First-principles data

Formula; Space group; Functional; Remark; Formation enthalpy [eV/atom]
Hf₅MoC₄; P3̄m1; DFT (PBE); doubtful: it includes the strain energy of another functional's geometry; -0.5
YNbO₄; P4̄m2; MACE-MPA-0 (machine-learned potential); -; -3.0
ordered W₀.₇₅Mo₀.₂₅Ge₀.₂₅Si₁.₇₅; Cm; optB88-vdW; doubtful: it includes the strain energy of another functional's geometry; -0.1
InLiMn₂O₄; Pmm2; rSCAN; doubtful: it includes the strain energy of another functional's geometry; -1.9
Ta₃SiC₄; P4̄3m; MS2; doubtful: it includes the strain energy of another functional's geometry; 0.2
Pb2InNbO6; P4/mmm; MACE-MPA-0 (machine-learned potential); -; -1.8
SrSn₂; P6/mmm; DFT (r2SCAN); -; -0.5
HgTiNSb; P3m1; MACE-MPA-0 (machine-learned potential); doubtful: it relaxed to a cell whose proportions differ from the given one's by over 8%; 0.2